Simulation summary

r2SCAN+rVV10 run on AlSiPo (R-3m) finished: E_f = -0.1 eV atom⁻¹
r²SCAN run on rhombohedral Au6GaSn (No. 148) finished: bare plasma frequency ωpl = 5.64 eV, RMS Fermi velocity = 10.2 ×10⁵ m/s, ρ0λ product = 17.4 ×10⁻¹⁶ Ω m²
r²SCAN run on triclinic Sn(AsO4)(OH) (No. 2) finished: theoretical band gap Eg = 3.4 eV
r²SCAN run on tetragonal Fe2NiCuN (No. 123) finished: bare plasma frequency ωpl = 3.47 eV, RMS Fermi velocity = 2.75 ×10⁵ m/s, ρ0λ product = 13.5 ×10⁻¹⁶ Ω m², minimum plasma frequency = 3.47 eV, largest principal value of ωp = 3.49 eV, resistivity scaling figure of merit ρλ for the best axis = 13.0 ×10⁻¹⁶ Ω m²
r²SCAN run on orthorhombic NbPdAl (No. 63) finished: Nb-site Vzz = 5.06 ×10²¹ V/m², asymmetry parameter of the electric field gradient at Nb = 0.25, magnitude of CQ(Nb) = 39.2 MHz, frequency of the uppermost Nb NQR line = 6.49 MHz, Pd-site Vzz = 6.41 ×10²¹ V/m², asymmetry parameter of the electric field gradient at Pd = 0.77
r²SCAN run on monoclinic FeAsP (No. 10) finished: per-atom electron population of the occupied P(3p) states = 3.4, occupied P 3p band center relative to the valence band maximum = -3.74 eV
r²SCAN run on orthorhombic Sr2NiRhIn4 (No. 38) finished: bulk modulus = 53 GPa
r²SCAN run on tetragonal ZrCu2 (No. 139) finished: mean Bader effective charge QB of Zr = 1.35 e, mean Bader effective charge QB of Cu = -0.68 e
r²SCAN run on tetragonal Ta4Ni4Ir5 (No. 87) finished: ρλ figure of merit along the worst transport axis = 32.9 ×10⁻¹⁶ Ω m², current spin polarization = -8 %
r²SCAN run on monoclinic Pd4AgTe (No. 11) finished: stiffness coefficient c44 = 34.5 GPa, stiffness coefficient c55 = 29.8 GPa, stiffness coefficient c66 = 25.7 GPa, stiffness coefficient c15 = 12.9 GPa, stiffness coefficient c25 = 8.3 GPa, stiffness coefficient c35 = 26.5 GPa
r²SCAN run on tetragonal Y5Co2Al (No. 140) finished: yttrium 4d density of states at the Fermi energy per eV per yttrium atom = 0.61, cobalt 3d density of states at the Fermi energy per eV per cobalt atom = 0.34, aluminum 3p density of states at the Fermi energy per eV per aluminum atom = 0.42
r2SCAN+rVV10 shifted to the HSE06 gap run on cubic Rb4PbU3S12 (No. 229) finished: long-wavelength limit of the optical refractive index n∞ = 3.11, high-frequency dielectric constant = 9.66, optical constant n at 589 nm = 2.77, direct absorption onset at α = 1 μm⁻¹ = 1.28 eV, theoretical absorption onset energy minus bandgap = 0.00 eV, direct absorption onset at α = 10 μm⁻¹ = 1.36 eV
HSE06 run on YPuNBr3 (C2/m) finished: theoretical band gap Eg = 2.1 eV
r²SCAN run on orthorhombic UAm2N4 (No. 55) finished: local magnetic moment on U = 0.20 μ_B, local magnetic moment on Am = 5.44 μ_B
r2SCAN+rVV10 run on monoclinic NiS6F2 (No. 12) finished: rigidity modulus = 11.9 GPa, modulus of elasticity = 30.8 GPa, transverse contraction ratio = 0.29, density = 2.86 g/cc, bulk modulus = 19.3 GPa, universal elastic anisotropy index = 6.7
r²SCAN run on Ta4Co4Si7 (I4/mmm) finished: bare plasma frequency ωpl = 2.38 eV, RMS Fermi velocity = 2.51 ×10⁵ m/s, ρ0λ product = 24.4 ×10⁻¹⁶ Ω m², minimum plasma frequency = 2.20 eV, largest principal value of ωp = 2.70 eV, resistivity scaling figure of merit ρλ for the best axis = 22.2 ×10⁻¹⁶ Ω m²